DFT results

| Compound | Space group | Functional | Result |
|---|---|---|---|
| C₁₃H₁₆N₆O | P1̄, triclinic | r2SCAN+rVV10 | cell volume per atom 8 A^3/atom |
| ScCu₂Ga₃ intermetallic | Immm, orthorhombic | DFT (r2SCAN) | spectral extent of optical hyperbolicity 0.00 eV; ⟨ε_2^inter⟩ (800–2500 nm) 43 |
| cesium uranium sulfide (Cs₂U₂S₅) | Cmce, orthorhombic | r2SCAN+rVV10 shifted to the HSE06 gap | theoretical absorption onset relative to the band gap 0.13 eV; photon energy hν at the 10 per micron onset of direct absorption 2.16 eV; linear absorption coefficient (direct transitions, 589 nm) 0.71 per μm; ideal solar cell efficiency for a 0.5 μm thick absorber with direct absorption only 19.1 % |
| Y₃Co₆Ga₂ intermetallic | Im3̄m, cubic | DFT (r2SCAN) | Co–Ga nearest-neighbor distance 2.48 angstrom; Y–Co nearest-neighbor distance 2.79 angstrom |
| CaMg₃Au₂ intermetallic | Pmc2₁, orthorhombic | DFT (r2SCAN) | Mg–Au nearest-neighbor distance 2.68 angstrom; Ca–Au nearest-neighbor distance 3.02 angstrom |
| lithium lanthanum chloride (LiLaCl₄) | I4₁/a, tetragonal | r2SCAN+rVV10 | lithium electric field gradient (V_zz) 0.068 ×10²¹ V/m²; asymmetry parameter of the electric field gradient at Li 0.00; magnitude of C_Q(Li) 0.066 MHz; position of the highest-frequency peak in the lithium NQR spectrum 0.033 MHz; lanthanum electric field gradient (V_zz) -2.46 ×10²¹ V/m²; asymmetry parameter of the electric field gradient at La 0.00 |
| La₂Si₂O₇ | P2₁/c, monoclinic | DFT (r2SCAN) | pressure coefficient of the band gap dE_g/dP 28.7 meV/GPa; theoretical V(dE_g/dV) -3.18 eV; theoretical rate of change of the minimum vertical gap with the natural logarithm of volume -2.57 eV; B 111 GPa |
| Sr8In2Sn | Immm | DFT (r2SCAN) | net spin moment with SOC 1.44 μB per formula unit |
| Fe2CoSn | F-43m | DFT (r2SCAN) | Fe 3d electron count per atom (filled states) 6.8; iron 3d band centre (filled states only, Fermi level at zero) -2.61 eV; Co 3d electron count per atom (filled states) 8.0; cobalt 3d band centre (filled states only, Fermi level at zero) -2.17 eV; Sn 5s electron count per atom (filled states) 1.4; tin 5s band centre (filled states only, Fermi level at zero) -8.91 eV |
| HfRuAl₅ intermetallic | P4/mmm, tetragonal | DFT (r2SCAN) | D(E_F) 0.35 per eV per atom |
| V₂O₃F | Amm2, orthorhombic | r2SCAN+U shifted to the HSE06 gap | refractive index extrapolated to infinite wavelength 2.53; ε_∞ 6.38; n(589 nm) 3.56; Δn (long-wavelength limit) 0.231; birefringence at 589 nm 0.766; photon energy hν at the 1 per micron onset of direct absorption 2.10 eV |
| Sr₃Al₂Bi₄ intermetallic | C2/c, monoclinic | hybrid DFT (HSE06) | theoretical minimum direct band gap 0.63 eV; theoretical band gap in the presence of spin-orbit coupling 0.17 eV; theoretical minimum direct band gap with spin-orbit coupling 0.17 eV |
| calcium bismuth oxide (CaBiO₃) | Pnma, orthorhombic | DFT (r2SCAN) | Ca 3d partial density of states at the Fermi level per eV per Ca atom 0.027; Bi 6s partial density of states at the Fermi level per eV per Bi atom 0.19; Bi 6p partial density of states at the Fermi level per eV per Bi atom 0.058; O 2p partial density of states at the Fermi level per eV per O atom 0.20 |
| zinc chromium oxide (ZnCrO₃) | C2/c, monoclinic | r2SCAN+U | opposite-spin valence band edge below the VBM 1.24 eV; onset of opposite-spin states above the bottom of the conduction band 1.83 eV |
| Gd₂Zn₁₇ intermetallic | R3̄m, rhombohedral | DFT (r2SCAN) | interband contribution to ε_2 at 3 eV 22; interband contribution to ε_2 at 5 eV 5.5 |
| Cs2BaHgF6 | Fm-3m | DFT (r2SCAN) | density of states effective mass for electrons 0.66 m₀; CB effective density of states at room temperature 1.4e+19 cm^-3; energy difference between the first and second conduction bands 2.90 eV; hole effective mass 1.5 m₀; m_dh* 12 m₀; effective density of states in the valence band at room temperature 1e+21 cm^-3 |